1. aluminum rhodium oxide (AlRhO₃) (P6₃/mmc): DFT (r2SCAN) bulk modulus 246 GPa